Calculated properties

Q: What does PBEsol on HSE06 geometries give for a nearest-neighbor F_O–Ti_Hf pair in ferroelectric orthorhombic HfO2 (q = -1, S = 1, 3-coordinate O site, mean O–Hf distance 2.10 Å, near-C1 symmetry) (remark: the electron may be partly the host's own)?
A: The net unpaired spin on all fluorine atoms combined is 0.04 electrons, the net unpaired spin on all hafnium atoms combined is 0.20 electrons, the net unpaired spin on all oxygen atoms combined is 0.28 electrons and the net unpaired spin on all titanium atoms combined is 1.48 electrons.

Q: What does HSE06 hybrid DFT give for F on O's site next to W on Hf's site in HfZrO4 (Pc) (polar orthorhombic phase, Hf and Zr in alternate (001) planes, charge +1, spin 1, on the O site with 2 Hf and 1 Zr at a mean 2.11 Å, about C1 symmetry)?
A: The net unpaired spin on all fluorine atoms combined is 0.06 electrons, the net unpaired spin on all hafnium atoms combined is 0.02 electrons, the net unpaired spin on all oxygen atoms combined is 0.36 electrons, the net unpaired spin on all tungsten atoms combined is 1.53 electrons and the net unpaired spin on all zirconium atoms combined is 0.04 electrons.